Calculated properties

Compound & Symmetry & Case & Theory & Remark & Energy of substitution [eV] \\
\hline
InAlPAs & R3m & Ge substituting for As, 1 in 7 & MACE-MPA-0 (machine-learned potential) & - & 1.1 \\
Sn6C5Ge & P3m1 & Ga substituting for Sn (site 2 of 6), 1 in 18 & PET-OMat-S (machine-learned potential) & - & -1.2 \\
monoclinic ScNb3Re2 & No. 8 & Mg-on-Sc substitution, 1 in 6 & PET-OMat-S (machine-learned potential) & - & 1.3 \\
Ge2SbAlTe5 & P3m1 & P substituting for Te (next to 6 Ge), 1 in 20 & rev-vdW-DF2 & - & 0.7 \\
monoclinic ordered CuInS1.5Se0.5 & No. 5 & Br-on-S substitution (site 1 of 2), 1 in 12 & GGA-PBE & doubtful: it includes the strain energy of another functional's geometry & 0.8 \\
orthorhombic TiNbO4 & No. 51 & Zr-on-Ti substitution, 1 in 4 & GGA-PBEsol & - & -0.4 \\
trigonal TiO2 (titanium dioxide) & No. 152 & P-on-O substitution, 1 in 18 & GGA-PBEsol & doubtful: it includes the strain energy of another functional's geometry & 6.1 \\
hexagonal GeSb4Te7 & P-3m1 & Ti substituting for Sb (site 2 of 2), 1 in 12 & rev-vdW-DF2 & - & -0.9 \\
pyrite-type silicon diarsenide & - & Se-on-As substitution, 1 in 16 & rev-vdW-DF2 & doubtful: it includes the strain energy of another functional's geometry & -0.1 \\
BeZnO2 & I-42d & Ag substituting for Zn, 1 in 10 & PET-OMat-S (machine-learned potential) & - & 3.5 \\
cubic TaRu3 & No. 221 & Fe-on-Ru substitution, 1 in 24 & GGA-PBEsol & doubtful: it includes the strain energy of another functional's geometry & 0.2 \\
trigonal HfSe2 (hafnium diselenide) & No. 164 & As-on-Se substitution, under -0.75% of biaxial strain in the (0001) plane, 1 in 18 & rev-vdW-DF2 & doubtful: it includes the strain energy of another functional's geometry & 1.9 \\
orthorhombic AgCuS (silver copper sulfide) & No. 63 & Co-on-Cu substitution, under +1.5% of biaxial strain in the (001) plane, 1 in 8 & GGA-PBE & - & 0.9 \\
rhombohedral MoRh & No. 166 & Pt-on-Rh substitution, under -1% of biaxial strain in the (0001) plane ({111} on the underlying cubic axes), 1 in 16 & PET-OMat-S (machine-learned potential) & - & -0.2 \\
C15 ZrMo2 & Fd-3m & Ti substituting for Zr, 1 in 8 & r²SCAN & - & 0.5 \\
rock salt zirconium nitride & - & O-on-N substitution, 1 in 27 & GGA-PBE & doubtful: it includes the strain energy of another functional's geometry & -1.1 \\